DFT results

compound; symmetry; case; theory; remark; result
ZB GaAs; -; B-vacancy pair (B_Ga–V_Ga), charge 0, spin 3/2, about Cs symmetry, nucleus: As with 3 Ga at 2.45 to 2.46 Å, 4.33 Å from the atom with the most spin; r2SCAN on HSE06 geometries; the ground state is unsure; net spin on the atom (in its Voronoi cell) 0.540 electrons
alpha-quartz SiO2; P3221; B on Si's site next to interstitial Li, charge +1, spin 1/2, about C1 symmetry, nucleus: Si with 4 O at 1.60 to 1.63 Å, 3.45 Å from the atom with the most spin; PBEsol on HSE06 geometries; -; net spin on the atom (in its Voronoi cell) 0.000 electrons
monoclinic ZnGaInO₄; P2/m, no. 10; Hf-Zn pair (Hf_In–Zn_Ga), Ga and Zn ordered in rows, charge +1, spin 1/2, on the In site with 6 O at a mean 2.19 Å, about Cs symmetry, nucleus: Hf with 7 O at 2.08 to 2.33 Å, part of the defect, 6.18 Å from the atom with the most spin; hybrid DFT (HSE06); -; net spin on the atom (in its Voronoi cell) 0.000 electrons
baddeleyite-type HfO₂; -; S-Y pair (S_O–Y_Hf), charge 0, spin 1/2, on the O site with 3 Hf at a mean 2.08 Å, about C1 symmetry, nucleus: Hf with 6 O at 2.07 to 2.19 Å and 1 S at 2.46 Å, 2.46 Å from the atom with the most spin; DD-PBE0 on HSE06 geometries; this charge is never the stable one; net spin on the atom (in its Voronoi cell) -0.001 electrons
monoclinic ZrO₂; -; La-vacancy pair (La_Zr–V_O), charge -2, spin 1/2, on the O site with 3 Zr at a mean 2.09 Å, about C1 symmetry, nucleus: Zr with 7 O at 2.11 to 2.26 Å, 3.27 Å from the atom with the most spin; PBEsol on HSE06 geometries; -; net spin on the atom (in its Voronoi cell) 0.118 electrons
ZrHfO₄; Pc, no. 7; La-W pair (La_Hf–W_Hf), polar orthorhombic phase, Hf and Zr in alternate (001) planes, charge -2, spin 3/2, about C1 symmetry, nucleus: Zr with 7 O at 2.05 to 2.31 Å, 3.46 Å from the atom with the most spin; r2SCAN on HSE06 geometries; -; net spin on the atom (in its Voronoi cell) 0.018 electrons
4H-SiC; P6₃mc, no. 186; Al-Be pair (Al_Si–Be_Si), 4H polytype, charge 0, spin 1/2, on the hexagonal site of Si and the quasi-cubic site of Si, about Cs symmetry, nucleus: C with 1 Be at 1.74 Å, 2 Si at 1.85 Å and 1 Al at 2.08 Å, 3.05 Å from the atom with the most spin; r2SCAN on HSE06 geometries; "the ground state is unsure; may be spin-contaminated"; net spin on the atom (in its Voronoi cell) 0.035 electrons
tetragonal HfSiO₄; I4₁/amd, no. 141; La-Si pair (La_Hf–Si_Hf), charge -2, spin 1/2, about C1 symmetry, nucleus: Si with 3 O at 1.71 to 1.77 Å, part of the defect and with the most spin; r2SCAN on HSE06 geometries; -; net spin on the atom (in its Voronoi cell) 0.623 electrons
tetragonal TiSrO₃; I4/mcm, no. 140; Co dopant on a Ti site, charge -1, spin 2, about C1 symmetry, nucleus: Ti with 6 O at 1.87 to 2.06 Å, 3.88 Å from the atom with the most spin; r2SCAN on HSE06 geometries; "the ground state is unsure; some of the distortion may be the host's own"; net spin on the atom (in its Voronoi cell) 0.015 electrons
cubic Y2O3; Ia-3; Al on Y's site next to interstitial O, charge +1, spin 1/2, on the Y site with 6 O at a mean 2.28 Å, about C1 symmetry, nucleus: Y with 7 O at 2.23 to 2.51 Å, 2.25 Å from the atom with the most spin; hybrid DFT (HSE06); this charge is never the stable one; "net spin on the atom (in its Voronoi cell) -0.012 electrons; net s spin on the atom (in its PAW sphere) -0.001 electrons; net p spin on the atom (in its PAW sphere) -0.006 electrons; net d spin on the atom (in its PAW sphere) -0.014 electrons; net f spin on the atom (in its PAW sphere) -0.001 electrons"
B1 MgO; -; Fe dopant on a Mg site, charge +2, spin 2, about D4h symmetry, nucleus: Fe with 6 O at 1.90 to 2.09 Å, part of the defect and with the most spin; hybrid DFT (HSE06); -; "net spin on the atom (in its Voronoi cell) 3.638 electrons; net s spin on the atom (in its PAW sphere) 0.018 electrons; net p spin on the atom (in its PAW sphere) 0.025 electrons; net d spin on the atom (in its PAW sphere) 3.572 electrons"
diamond cubic Si; -; Au-Fe pair (Au_Si–Feᵢ), charge +1, spin 1, about Cs symmetry, nucleus: Si with 3 Si at 2.36 to 2.38 Å, 1 Au at 2.49 Å and 1 Fe at 2.57 Å, 2.57 Å from the atom with the most spin, mean of 2 alike; DD-PBE0 on HSE06 geometries; may be spin-contaminated; net spin on the atom (in its Voronoi cell) -0.037 electrons
tetragonal ZrSiO₄; I4₁/amd, no. 141; F-P pair (F_O–P_Si), charge -1, spin 1/2, about C1 symmetry, nucleus: Zr with 1 F at 2.10 Å and 7 O at 2.17 to 2.33 Å, 3.47 Å from the atom with the most spin; r2SCAN on HSE06 geometries; this charge is never the stable one; net spin on the atom (in its Voronoi cell) 0.263 electrons
Si2N2O; Cmc21; Ni on Si's site, charge 0, spin 2, about C1 symmetry, nucleus: Si with 1 O at 1.61 Å and 3 N at 1.71 to 1.76 Å, 3.1 Å from the atom with the most spin; hybrid DFT (HSE06); -; "net spin on the atom (in its Voronoi cell) 0.004 electrons; net s spin on the atom (in its PAW sphere) -0.003 electrons; net p spin on the atom (in its PAW sphere) -0.007 electrons; net d spin on the atom (in its PAW sphere) 0.006 electrons"
monoclinic Ga₂O₃; -; Li-H pair (Li_Ga–Hᵢ), charge 0, spin 1/2, on the Ga site with 4 O at a mean 1.84 Å, about C1 symmetry, nucleus: Ga with 4 O at 1.83 to 1.86 Å, 3.28 Å from the atom with the most spin; PBEsol on HSE06 geometries; -; net spin on the atom (in its Voronoi cell) -0.001 electrons
cubic diamond (C); -; B-Be pair (B_C–Be_C), charge 0, spin 1/2, about Cs symmetry, nucleus: C with 4 C at 1.53 to 1.55 Å, 2.41 Å from the atom with the most spin, mean of 2 alike; r2SCAN on HSE06 geometries; probably depends on the cell's size; net spin on the atom (in its Voronoi cell) 0.028 electrons